Calculated properties

PBEsol gives neutral antisite Zr on the Pd sublattice (ZrPd) (site 1 of 5) in Pd12Zr3Sc in P4/mmm (32-site supercell, all Δμ = 0 relative to the elemental phases) an energy of formation of 2.4 eV.

r²SCAN+SOC gives a neutral Ge vacancy (VGe) (next to 2 Ni and 7 Pt) in NiPt5Ge3 in Cm (27-site supercell, all Δμ = 0 relative to the elemental phases) (remark: doubtful: it includes the strain energy of another functional's geometry) an energy of formation of 2.2 eV.

LDA predicts that neutral antisite Cr on the P sublattice (CrP) (9-fold site) in Cr6MgP4 in P-6m2 (33-site supercell, all Δμ = 0 relative to the elemental phases) (remark: doubtful: it includes the strain energy of another functional's geometry) has an energy of formation of 3.0 eV.

r²SCAN+SOC gives neutral antisite Li on the Al sublattice (LiAl) in AlPtLi2 in F-43m (64-site supercell, all Δμ = 0 relative to the elemental phases) an energy of formation of 1.1 eV.

PBEsol gives a neutral S vacancy (5-fold site) in K2CaSn2S4 in C2/m (27-atom cell, from the pure elements) an energy of formation of 2.6 eV.

OFR2 gives neutral antisite Mo on the W sublattice (MoW) (site 1 of 2) in MoW2NbTe8 in P3m1 (36-site supercell, all Δμ = 0 relative to the elemental phases) (remark: doubtful: it includes the strain energy of another functional's geometry) an energy of formation of -0.6 eV.

PBEsol predicts that a neutral Ni vacancy (VNi) in GaNiFeNb in I-4m2 (32-site supercell, all Δμ = 0 relative to the elemental phases) has an energy of formation of 1.2 eV.

optB88-vdW predicts that the neutral N interstitial (N_i) in Al2AuPtCa in P4/nmm (30-site supercell, all Δμ = 0 relative to the elemental phases) (remark: doubtful: it includes the strain energy of another functional's geometry) has an energy of formation of -0.3 eV.